Computed values

With LDA, we obtain for tetragonal molybdenum digermanide (shear strain of +1.2% between the [100] and [001] directions) a near-Fermi-level density of states (DOS, window half-width ≈ 0.2 eV) of 0.258 states/eV per atom and an avg. Fermi velocity vF of 3.923 10⁵ m/s. Calculations on AuPt [#166] ((0001)-plane biaxial strain: -0.8%) with PET-OMAD-S (machine-learned potential) yield a strain energy of 1.904 meV per atom and a mean in-plane stress σ∥ (positive = tensile) of -2.483 GPa.